DFT results

amorphous InGaZnO4 quenched at 270 K/ps, In atom (bonded to 5 O; 3.90 Å from the defect) at interstitial H (charge -1; as H on metal; nearest metals Zn at 1.6 Å, Zn at 1.8 Å, In at 2.7 Å, Zn at 3.2 Å and Zn at 3.6 Å) | LAK on r²SCAN geometries (remark: such values missed their lab check, which had only other elements; a learned potential made the glass; the structure isn't a minimum in HSE06; usually not the lowest form at this charge) | ¹¹⁵In quadrupolar coupling constant C_Q: -229 MHz